Calculated properties

Crystal  Symmetry  Method  E<sub>f</sub> [eV per atom]
Te<sub>2</sub>S<sub>5</sub>  P4<sub>2</sub>/nmc  r²SCAN+rVV10  0.33